Calculated properties

## Ba7PS5 [Cmcm]
r2SCAN+rVV10 results
mean Ba Bader volume: 30.0 Å3
mean P Bader volume: 47.1 Å3
mean S Bader volume: 36.9 Å3

## CuCd2GaSe4 [I-42m]
r2SCAN+rVV10 results
mean Cu Bader volume: 15.9 Å3
mean Cd Bader volume: 21.6 Å3
mean Ga Bader volume: 14.9 Å3
mean Se Bader volume: 31.1 Å3

## Ca2Pd3Ga4 [Fmmm]
r2SCAN results
mean Ca Bader volume: 13.9 Å3
mean Pd Bader volume: 20.2 Å3
mean Ga Bader volume: 20.5 Å3

## Hf2Ti4In3 [C2/m]
r2SCAN results
mean Hf Bader volume: 19.5 Å3
mean Ti Bader volume: 15.4 Å3
mean In Bader volume: 25.9 Å3

## Y4Ta2Al3C3 [C2/c]
r2SCAN results
mean Y Bader volume: 15.5 Å3
mean Ta Bader volume: 16.4 Å3
mean Al Bader volume: 26.6 Å3
mean C Bader volume: 15.9 Å3

## SmAlO3 [Pnma]
r2SCAN results
mean Sm Bader volume: 14.1 Å3
mean Al Bader volume: 3.1 Å3
mean O Bader volume: 11.7 Å3

## BaSrO2 [R-3m]
r2SCAN results
mean Ba Bader volume: 24.0 Å3
mean Sr Bader volume: 17.6 Å3
mean O Bader volume: 17.5 Å3

## C9H19O4PSi [P21]
r2SCAN+rVV10 results
mean H Bader volume: 6.6 Å3
mean Si Bader volume: 4.4 Å3
mean C Bader volume: 12.3 Å3
mean P Bader volume: 3.8 Å3
mean O Bader volume: 16.3 Å3

## BaPb4Te5 [Immm]
r2SCAN+rVV10 results
mean Ba Bader volume: 28.1 Å3
mean Pb Bader volume: 28.4 Å3
mean Te Bader volume: 43.7 Å3

## Hf2TiNi2Pd2As4 [Pm]
r2SCAN results
mean Hf Bader volume: 13.3 Å3
mean Ti Bader volume: 10.6 Å3
mean Ni Bader volume: 12.4 Å3
mean Pd Bader volume: 18.2 Å3
mean As Bader volume: 20.5 Å3

## Sr3RhAu [P21/c]
r2SCAN results
mean Sr Bader volume: 23.4 Å3
mean Rh Bader volume: 41.5 Å3
mean Au Bader volume: 46.5 Å3

## C7H4BClF3KO [P21/c]
r2SCAN+rVV10 results
mean F Bader volume: 14.6 Å3

## Y5Pt2Ag [I4/mcm]
r2SCAN results
mean Y Bader volume: 18.8 Å3
mean Pt Bader volume: 34.2 Å3
mean Ag Bader volume: 39.3 Å3

## K2Li4BiSb [Pmm2]
r2SCAN+rVV10 results
mean K Bader volume: 25.5 Å3
mean Li Bader volume: 4.5 Å3
mean Bi Bader volume: 77.5 Å3
mean Sb Bader volume: 75.3 Å3

## La2MnRhO6 [C2/m]
r2SCAN+U results
mean La Bader volume: 17.6 Å3
mean Mn Bader volume: 7.5 Å3
mean Rh Bader volume: 11.5 Å3
mean O Bader volume: 11.5 Å3

## ScAuAs2 [P4/nmm]
r2SCAN results
mean Sc Bader volume: 11.2 Å3
mean Au Bader volume: 19.2 Å3
mean As Bader volume: 22.2 Å3